At the rev-vdW-DF2 level, Al(N(CH3)3) adsorbed on Al-terminated Ni2Al3(10-11) shows a net Bader charge on the adsorbate of -0.06 e, a work function change on adsorption (one adsorbate per 1.21 nm²) of -1.26 eV and a highest harmonic wavenumber of the adsorbate of 3037 cm-1.
According to DFT-PBEsol, antipolar orthorhombic HfO2 (Pbca) with 3.12% C substitution on the anion sublattice and 3.12% compensating vacancies on the O sublattice (fully relaxed Hf32C2O60 supercell) (remark: not checked against measurements) has a shortest edge of the pseudocubic cell of 5.020 Å, a middle edge of the pseudocubic cell of 5.069 Å and a longest edge of the pseudocubic cell of 5.196 Å.
According to r²SCAN molecular dynamics, one impact of a neutral 50 eV Ar atom on reconstructed F-terminated amorphous Al2O3 (vertical incidence, aimed 0.1 Å from the highest Al, line passing 0.84 Å from an F at z = +1.3 Å and 0.10 Å from an Al at z = 0 (z up from the top), slab 0 K, depth below the host's top atom, negative above) (remark: one trajectory, not a mean; a learned potential made the glass) has a kinetic energy of the projectile (at 36.5 fs) of 4.19 eV, a kinetic energy of the projectile (at 51.8 fs) of 3.13 eV, a kinetic energy of the projectile (at 70.7 fs) of 1.44 eV, a kinetic energy of the projectile (at 116 fs) of 1.77 eV and a kinetic energy of the projectile (at 138 fs) of 1.75 eV.
At the r²SCAN+rVV10 level, the band of the O-H stretch of weakly hydrogen-bonded OH bonded to two Zr (one mode per cell) at the reacting site after the step O-H* + HfCl4 → O-HfCl3* + HCl on ZrO2(-111) (monoclinic, hydroxylated, 4.5 bridging OH/nm²) (cell area 1.3 nm²) (remark: not checked against measurements; the product may have lower forms) shows an infrared intensity (per cell, field normal to the surface) of 13 km/mol.
According to PBEsol on HSE06 geometries, a Si dangling bond (backed by two N and one O) with added Br (charge 0; 0.2 Å into the amorphous SiO2 from the interface; nearest its centre are Br at 1.1 Å, Si at 1.1 Å and N at 2.2 Å) in a stack of layer of SiO2 on top of Si3N4 (remark: atoms' shifts narrowly missed their lab check; one small model of the interface) has an initial-state Si 2p binding-energy shift caused by the defect (one atom 1.1 Å from the defect's centre) of 0.77 eV, an initial-state N 1s binding-energy shift caused by the defect (one atom 2.2 Å from the defect's centre) of 0.01 eV, an initial-state N 1s binding-energy shift caused by the defect (one atom 2.3 Å from the defect's centre) of 0.09 eV, an initial-state O 1s binding-energy shift caused by the defect (one atom 2.4 Å from the defect's centre) of 0.33 eV, an initial-state Si 2p binding-energy shift caused by the defect (one atom 2.7 Å from the defect's centre) of 0.08 eV and an initial-state O 1s binding-energy shift caused by the defect (one atom 2.9 Å from the defect's centre) of 0.00 eV.
At the r²SCAN-D4//ωB97X-D3(BJ) level, the reactant complex of the gas-phase ligand exchange MoH2(EtCp)2 + Al(CH3)3 → MoH(EtCp)2(CH3) + AlH(CH3)2 (singlet) (remark: not checked against measurements) shows an enthalpy at 298 K relative to the separated reactants of -66.7 kJ/mol.
According to DFT-r2SCAN, aluminium arsenide (AlAs) (No. 216) (sheared along [110] on (001), cell otherwise free to relax) has a shear modulus (at small strain) of 58 GPa.
According to TASK, an In vacancy close to the interface between Al2O3 and the cation-terminated (001) surface of In0.5Ga0.5As (9.3 Å into the In0.5Ga0.5As from interface 2, the lower cation-terminated (001) face of In0.5Ga0.5As against Al2O3, at a site bonded to 4 As) (remark: one site in one model; a metastable level in HSE06; the defect moves or rebonds away from this site; not converged with the cell's size; the same calculation in HSE06 missed its lab check) has a transition level above valence band of In0.5Ga0.5As (+1/0) of 0.60 eV.
According to rev-vdW-DF2, the Mo((CH3)3CN)2 adsorbate on the Si-terminated Mo5Si3(110) slab has a net Bader charge on the adsorbate of -1.06 e, a work function change on adsorption (one adsorbate per 1.68 nm²) of -0.77 eV and a highest harmonic wavenumber of the adsorbate of 3026 cm-1.
At the r²SCAN+rVV10 with HSE06 band edges level, Zn_i in sphalerite-type cadmium(II) telluride (remark: a lower state may be missing; such peaks were too low in GaN) shows an emission peak if radiative (hole capture at charge 0) of 0.77 eV.
According to ωB97X-D3(BJ), the homogeneous gas-phase protolytic reaction between TaH3I2 and H2 producing TaH4I and HI has a Ta-H distance (new bond in the first product) of 1.75 Å, a Ta-H Mayer bond order (new bond in the first product) of 0.97, a Hirshfeld charge on the Ta in the first product of 0.52 e, a H-I distance (new bond in the second product) of 1.61 Å and a H-I Mayer bond order (new bond in the second product) of 0.99.
At the DFT-PBEsol level, the band of the symmetric Ir-Al stretch of Al bonded to two C and three Ir (one mode per cell) at the reacting site before the step Cl* + AlMe2* → AlMe2Cl (earlier: AlMe2Cl monomer dissociates at its bond to Cl) on bare Ir(111) (1.0 nm² cell) (remark: not checked against measurements) shows an infrared intensity (per cell, field normal to the surface) of 4.2 km/mol.
According to HSE06 on r²SCAN geometries, interstitial O at the 90° Shockley partial in germanium (Ge) (No. 227) (Burgers vector 1/6⟨112⟩, line along ⟨110⟩, glide plane (111), core structure: glide set, with the single-period reconstruction, one defect per 16.1 Å of line) (remark: the same calculation in r2SCAN missed its lab check in Si; an electronic state is unsure) has a binding energy to the dislocation (positive if they attract, charge 0) of 0.91 eV.
According to PBEsol on rescaled r²SCAN geometries, a free-standing 0.95 nm diameter [0001] nanowire of VSi2 (P6222) (36 atoms per repeat, as V12Si24) (remark: not checked against measurements) has an excess energy over the bulk crystal (0 K) of 0.804 eV/atom and an excess energy per nominal surface area (0 K) of 2.46 J/m².
At the optB86b-vdW level, a bilayer of BiTeCl (Te-Bi-Cl from the bottom) on BiTeCl (Cl-Bi-Te from the bottom) sliding from AcB CaB to AcB AbC stacking (stacking listed bottom to top, anions in uppercase) (remark: not checked against measurements; sensitive to the choice of valence shells) shows an energy of a shear domain wall (Frenkel-Kontorova model) of 0.560 eV/nm, an energy of a tensile domain wall (Frenkel-Kontorova model) of 0.918 eV/nm and a width of a tensile domain wall (Frenkel-Kontorova model) of 4.21 nm.
At the RPBE on rescaled rev-vdW-DF2 geometries level, H in a subsurface interstitial site below the Al-terminated (110) face of TiAl in the γ phase (indices of the four-atom cell, 1.5 H atoms/nm², most stable site 2.15 to 5 Å deep) (remark: the same calculation in rev-vdW-DF2 missed its lab check on pure metals) shows an absorption energy (H taken from gaseous ½ H2, negative if exothermic) of 0.06 eV and an energy relative to H on the surface of 0.43 eV.
According to ωB97M-V/C-PCM//B3LYP-D4, the aqueous cleavage of the Sn-O bond of Sn(OH)3-OIn(OH)2(H2O) (a cluster model of an oxide of In, Ga, Zn or Sn, such as IGZO or ITO) by water (microsolvated by 3 additional waters, hydrolysis in pure water) (remark: this method missed its lab check; includes the metal's uptake of water; the metal may hold too few waters; forms with a further bridge, which can be much lower, were left out) has a Gibbs energy of the transition state relative to the separated reactants (Sn-O breaks, 25 °C) of -64.5 kJ/mol and a Gibbs energy of the product complex relative to the separated reactants (25 °C) of -73.0 kJ/mol.
At the G0W0@ωB97X-D3(BJ)//ωB97X-D3(BJ) level, gaseous AlH(OSiMe3) (name: hydrido(trimethylsiloxo)aluminium) (remark: not checked against measurements) shows a binding energy of occupied level 13 (counted from the highest, with levels of like energy grouped) of 22.9 eV and a binding energy of occupied level 14 (counted from the highest, with levels of like energy grouped) of 29.5 eV.
According to dielectric-dependent range-separated hybrid r²SCAN, Ag on N's site in free-standing monolayer h-BN (remark: such values missed their lab check) has a transition level above valence band (+2/+1) of 0.58 eV, a transition level relative to the vacuum level (+2/+1) of -7.27 eV, a transition level above valence band (+1/0) of 2.68 eV, a transition level relative to the vacuum level (+1/0) of -5.16 eV, a transition level above valence band (0/-1) of 6.43 eV and a transition level relative to the vacuum level (0/-1) of -1.41 eV.
According to ωB97M-V//ωB97X-D3(BJ), the gas-phase dissociation AsMe2(OiPr)⁻ → AsMe(OiPr)⁻ + CH3 (remark: not checked against measurements; the ion is at best metastable) has a dissociation energy at 0 K of 1.28 eV.
According to HSE06 ΔSCF on r²SCAN geometries, an O atom (neighbours In at 2.03 Å (which has 6 O), In at 2.08 Å (5 O), In at 2.08 Å (6 O)) in a-InGaZnO (In:Ga:Zn = 2:1:3) (pristine, quenched model 4) (remark: not checked against measurements; a learned potential made the glass) has a core-level O 1s binding-energy shift (relative to its element's mean in the defect-free film) of -0.47 eV.
According to PBEsol on HSE06 geometries, the Se_Si-Au_Si associate in diamond cubic elemental silicon (charge +2, spin 1/2, about Cs symmetry, nucleus: Au with 3 Si at 2.41 to 2.43 Å and 1 Se at 2.71 Å, part of the defect, 2.41 Å from the atom with the most spin) (remark: transition-metal guests' couplings missed their lab check) has an isotropic ¹⁹⁷Au hyperfine coupling a of -14.1 MHz and an axial ¹⁹⁷Au hyperfine coupling b (A∥ = a + 2b) of 14.2 MHz.
At the RPBE//rev-vdW-DF2 level, the reaction Si3H8* → SiH3SiH2* + SiH3* on Ni/Si-terminated NiSi(111) precovered with 1.3 iPr-amd per nm² (1.54 nm² cell, iPr-amd: N,N'-diisopropylacetamidinate) (remark: the layer rearranges into a higher form than its reference, and a lower one may exist; the clean surface's cell may differ in width) shows an energy of the transition state less that on the clean surface, both relative to the gas of 1.02 eV.
According to RPBE, a single Mg adatom at an A step (with a square microfacet) of Zn(0001) (remark: the same calculation in r2SCAN+rVV10 missed its lab check on barriers) has a hopping barrier on the upper terrace of 0.013 eV, a hopping barrier along the step's foot of 0.045 eV, a barrier for descending the step by a hop, from its upper edge of 0.030 eV, a Ehrlich-Schwoebel barrier by a hop (descent saddle less terrace saddle) of -0.002 eV, a barrier for descending the step by exchange, from its upper edge of 0.004 eV and a Ehrlich-Schwoebel barrier by exchange (descent saddle less terrace saddle) of -0.028 eV.
According to DFT-PBEsol, Ta substituting for Si at the coincidence interface of Si-terminated CoSi2(111) with N-terminated WC-type TaN(0001) (one solute atom per 0.86 nm², matched at 7:12 surface cells, rotated by 10.9°, TaN strained by -2.2% and -2.2%) (remark: the same calculation in r2SCAN missed its lab check; an idealized interface, with no sites tried inside the TaN; a lower structure may exist; the clean interface may be only metastable; the conductor would break within itself first; the fracture surfaces are metastable) has a Rice-Wang change in the work of separation per solute atom (negative if embrittling) (solute on the CoSi2 fracture surface) of 1.29 eV.
According to PBEsol ΔSCF on r²SCAN+rVV10 geometries, a Ga atom (in CH3Ga; bonded to C, and to 2 N of the surface) of reacted GaMe3 (split into CH3Ga (on N) and 2 × CH3 (on Si)) on bare (10-10) β-Si3N4 (coverage = 0.76/nm2) (remark: its lab check passed, but had no case like this; its calibration, in a metal, may not carry over; other products may be lower) has a core-level Ga 2p3/2 binding energy (from the vacuum level of the adsorbate-free surface, calibrated to one measured line) of 1123.68 eV.
According to r²SCAN+rVV10, single Hf atom on freestanding h-BN monolayer with a 21.8° tilt grain boundary of pentagon-heptagon (5-7) pairs containing N-N bonds (adsorbed from above) (remark: this method missed its lab check) has a height above the sheet's mid-plane of 2.11 Å.
At the DD-r²SCAN level, Be on Si's site next to O on C's site in 4H-SiC (P63mc) (in its lowest form at each charge) (remark: not checked against measurements) shows a relaxation volume (charge 0) of -2.7 Å³, a slope of the formation energy with tensile biaxial strain in the (001) plane (charge 0) of 39 meV/%, a slope of the formation energy with tensile strain under uniaxial stress along [100] (charge 0, minimum over orientations) of -8 meV/% and a slope of the formation energy with tensile strain under uniaxial stress along [100] (charge 0, maximum over orientations) of 62 meV/%.
According to optB88-vdW on rev-vdW-DF2 geometries, an ordered monolayer of the thiol C12H10S (R-SH → RS* + ½ H2, R = biphenyl-4-yl) on pristine (111) facet of Rh (packing density 4.6 molecules/nm², 2 per supercell) (remark: this kind of calculation missed its lab check; such changes were mostly too negative; noisy by about 0.05 eV) has a change in work function on coating of -2.21 eV.
According to ωB97X-D3(BJ), the reactant complex of the gas-phase ligand exchange PtH(CH3)(cod) + BH3 → PtH2(cod) + BH2CH3 (singlet; cod: 1,5-cyclooctadiene) has an entropy at 298 K and 1 bar relative to the separated reactants of -162.7 J/(mol K), a Pt-B distance (additional bond between the two reactants) of 2.26 Å, a Pt-B Mayer bond order (additional bond between the two reactants) of 0.29, a H-B distance (additional bond between the two reactants) of 1.30 Å, a H-B Mayer bond order (additional bond between the two reactants) of 0.62 and a total Hirshfeld charge on the first reactant's atoms of 0.37 e.
At the RPBE//r²SCAN+rVV10 level, the reaction O-H* + GaMe3 → O-GaMe2* + CH4 (first ligand exchange) on hydroxylated m-HfO2 ((-111)) with surface densities of 2.3 terminal OH, 2.3 bridging OH and 2.3 H2O per nm² (1.31 nm² surface cell) (remark: not checked against measurements) shows a reaction energy (from the separated reactants to the separated products) of -1.32 eV, a reaction energy (from the separated reactants to the separated products, at the best site found) of -1.37 eV, a reaction energy (from the separated reactants to the adsorbed products, before desorption) of -1.16 eV and a desorption energy of the gaseous product of -0.16 eV.
According to DFT-r2SCAN, an O atom (bonded to 3 In; 3.16 Å from the defect) at an O vacancy (charge 0; the missing O was bonded to 3 In; nearest metals In at 1.6 Å, In at 1.7 Å, In at 2.0 Å and In at 3.8 Å) in a-InZnO (In:Zn = 5:1) (remark: not checked against measurements; a learned potential made the glass; with the core hole its sign may differ) has an initial-state O 1s binding-energy shift (relative to its element's mean in the defect-free film) of -0.21 eV and an initial-state O 1s binding-energy shift (relative to the same atom without the defect) of 0.10 eV.